Calculated properties

Task: estimate the HISS result for F on N's site with added H near the interface of Si3N4 on the polar faces of GaN (interface 1 (Si3N4 on Ga-polar GaN(0001)), 1.2 Å into the GaN) (remark: one site in one model; not checked against measurements).
Answer: dissociation energy for release of a free H atom, defect charge q = +1 in both initial and final states 2.84 eV and binding energy with respect to free atomic hydrogen for a Fermi level at the GaN conduction-band edge (positive means favourable) 1.55 eV

Q: What does DFT (r2SCAN) give for the hydrogen–oxygen-vacancy complex in the vicinity of the Si(001)–Si4O5N2 interface (z = 1.5 Å into amorphous Si4O5N2, with z = 0 at interface 1) (remark: one site in one model; the passivant doesn't stay bonded at the defect; not checked against measurements)?
A: The energy required to remove H as a free atom with E_F at the top of the Si valence band is 2.29 eV, the energy gained on binding a free hydrogen atom when the Fermi level lies at silicon mid-gap is 1.91 eV and the dissociation energy to release a free H atom with the Fermi level at the CBM of Si (positive if bound) is 2.13 eV.

Q: What does DFT (r2SCAN) give for C on Si's site with added H near the interface of nitrided SiO2 on the polar faces of 4H-SiC (3.2 Å into the 4H-SiC from interface 1, the Si face, (0001), of 4H-SiC against nitrided SiO2) (remark: one site in one model; not checked against measurements)?
A: The dissociation energy for release of a free H atom, defect charge q = -1 in both initial and final states is 3.46 eV and the BE w.r.t. free H atom (positive = bound, E_F at 4H-SiC CB edge) is 3.46 eV.

Task: estimate the HISS result for substitutional carbon (C_O) with additional hydrogen near the a-SiO2/a-InGaZnO4 heterointerface (z = 2.5 Å into amorphous InGaZnO4, with z = 0 at interface 2) (remark: one site in one model; includes a wider rearrangement of the stack; an unsure charge correction; not checked against measurements).
Answer: dissociation energy for release of a free H atom, defect charge q = +4 in both initial and final states 1.56 eV and dissociation energy for release of a free H atom, defect charge q = +2 in both initial and final states 2.68 eV

Task: estimate the DFT (r2SCAN) result for P_Si–H complex near the interface of HfO2/SiO2 on Si0.75Ge0.25(001) strained to Si (7.3 Å into Si0.75Ge0.25 from interface 1 (top (001) face of Si0.75Ge0.25, in contact with SiO2)) (remark: one site in one model; the passivant doesn't stay bonded at the defect; its depth differs with its charge; not checked against measurements).
Answer: hydrogen binding energy referenced to the free atom (Fermi energy at the Si0.75Ge0.25 valence-band maximum, positive if favourable) 0.97 eV, E_bind(H) (isolated-atom reference, exothermic positive, E_F at midgap of Si0.75Ge0.25) 1.26 eV and binding energy with respect to free atomic hydrogen for a Fermi level at the Si0.75Ge0.25 conduction-band edge (positive means favourable) 1.54 eV

Task: estimate the hybrid DFT (HSE06) result for As on Ga's site with added H near the interface of Al2O3 on cation-terminated In0.5Ga0.5As(001) (9.3 Å deep in In0.5Ga0.5As, measured from interface 2, its cation-terminated (001) bottom face adjoining Al2O3) (remark: one site in one model; not checked against measurements).
Answer: dissociation energy for release of a free H atom, defect charge q = 0 in both initial and final states 1.84 eV

Task: estimate the hybrid DFT (HSE06) result for S on Si's site with added H near the interface of pseudomorphic Si0.75Ge0.25 on Si(001) (z = 3.3 Å into Si0.75Ge0.25, with z = 0 at interface 1) (remark: one site in one model; not checked against measurements).
Answer: dissociation energy for release of a free H atom, defect charge q = +1 in both initial and final states 2.56 eV, dissociation energy for release of a free H atom, defect charge q = 0 in both initial and final states 2.42 eV, hydrogen binding energy referenced to the free atom (Fermi energy at the Si0.75Ge0.25 valence-band maximum, positive if favourable) 2.34 eV, E_bind(H) (isolated-atom reference, exothermic positive, E_F at midgap of Si0.75Ge0.25) 2.56 eV and binding energy with respect to free atomic hydrogen for a Fermi level at the Si0.75Ge0.25 conduction-band edge (positive means favourable) 2.42 eV

Task: estimate the hybrid DFT (HSE06) result for substitutional nitrogen (N_O) with additional hydrogen near the a-Al2O3/a-InGa3Zn2O8 heterointerface (z = 0.2 Å into amorphous InGa3Zn2O8, with z = 0 at interface 1) (remark: one site in one model; includes a wider rearrangement of the stack; an unsure charge correction; the passivant doesn't stay bonded at the defect; not checked against measurements).
Answer: dissociation energy for release of a free H atom, defect charge q = +4 in both initial and final states 3.98 eV

Task: estimate the DFT (r2SCAN) result for Si on Ga's site with added H near the interface of pseudomorphic Al0.25Ga0.75N on GaN(0001) (4.2 Å into the Al0.25Ga0.75N from interface 1, the Ga face, (0001), of GaN against Al0.25Ga0.75N) (remark: one site in one model; the passivant doesn't stay bonded at the defect; not checked against measurements).
Answer: dissociation energy for release of a free H atom, defect charge q = +1 in both initial and final states -0.56 eV

Task: estimate the hybrid DFT (HSE06) result for a near-interface P–H complex (P on the Si site) in SiO2/Si(001) (d_int = 7.8 Å (in Si, from interface #1)) (remark: one site in one model; the passivant doesn't stay bonded at the defect; not checked against measurements).
Answer: energy required to remove H as a free atom with E_F at the top of the Si valence band 1.02 eV, energy gained on binding a free hydrogen atom when the Fermi level lies at silicon mid-gap 1.08 eV and dissociation energy to release a free H atom with the Fermi level at the CBM of Si (positive if bound) 1.64 eV

Task: estimate the DFT (r2SCAN) result for N on Si's site with added H near the interface of HfO2 on Si(001) (2.1 Å into the Si from interface 1, the upper (001) face of Si against HfO2) (remark: one site in one model; includes a wider rearrangement of the stack; not checked against measurements).
Answer: dissociation energy for release of a free H atom, defect charge q = 0 in both initial and final states 3.12 eV, energy gained on binding a free hydrogen atom when the Fermi level lies at silicon mid-gap 3.12 eV and dissociation energy to release a free H atom with the Fermi level at the CBM of Si (positive if bound) 2.87 eV

Q: What does hybrid DFT (HSE06) give for O on N's site with added H near the interface of Al2O3 on GaN(0001) (interface 1 (Al2O3 on Ga-polar GaN(0001)), 4.1 Å into the GaN) (remark: one site in one model; the passivant doesn't stay bonded at the defect; its depth differs with its charge; not checked against measurements)?
A: The hydrogen binding energy referenced to the free atom (Fermi energy at the GaN valence-band maximum, positive if favourable) is 3.47 eV and the E_bind(H) (isolated-atom reference, exothermic positive, E_F at midgap of GaN) is 1.86 eV.

Task: estimate the DFT (r2SCAN) result for a normal Si–Si bond plus one extra H atom near the interface of SiO2 with Si0.75Ge0.25(001) pseudomorphically strained to Si (z = 1.5 Å into Si0.75Ge0.25, with z = 0 at interface 1) (remark: one site in one model; the passivant doesn't stay bonded at the defect; the defect moves or rebonds away from this site; not checked against measurements).
Answer: dissociation energy for release of a free H atom, defect charge q = 0 in both initial and final states 2.13 eV, hydrogen binding energy referenced to the free atom (Fermi energy at the Si0.75Ge0.25 valence-band maximum, positive if favourable) 2.13 eV, E_bind(H) (isolated-atom reference, exothermic positive, E_F at midgap of Si0.75Ge0.25) 2.13 eV and binding energy with respect to free atomic hydrogen for a Fermi level at the Si0.75Ge0.25 conduction-band edge (positive means favourable) 2.20 eV

Q: What does hybrid DFT (HSE06) give for W on Ga's site with added H near the interface of amorphous SiO2 on β-Ga2O3(-201) (β-Ga2O3, 2.6 Å from interface 1) (remark: one site in one model; not checked against measurements)?
A: The dissociation energy for release of a free H atom, defect charge q = +3 in both initial and final states is 3.03 eV, the dissociation energy for release of a free H atom, defect charge q = +2 in both initial and final states is 2.13 eV, the binding energy (positive if bound) relative to a free H atom (Fermi level at the VBM of β-Ga2O3) is 4.46 eV and the binding energy (positive if bound) relative to a free H atom (Fermi level at mid-gap of β-Ga2O3) is 2.65 eV.